Calculated properties

Q: What does HSE06 ΔSCF on r²SCAN geometries give for a Ga atom (with a share of the trapped electrons; neighbours O at 1.89, 1.90 and 1.90 Å; nearest metal Ga at 2.45 Å; 1.54 Å from the defect) at an O vacancy holding one H (charge -1; as H on metal; the missing O was bonded to 3 Ga; nearest metals Ga at 1.5 Å, Ga at 1.7 Å, Ga at 2.0 Å, Ga at 3.1 Å and Ga at 3.3 Å) in amorphous form of Ga2O3 (remark: not checked against measurements; a learned potential made the glass; metals trap two of the electrons; without the cell's charged background, about 0.2 eV higher per unit of positive charge)?
A: The core-level Ga 2p binding-energy shift (relative to its element's mean in the defect-free film) is -0.81 eV.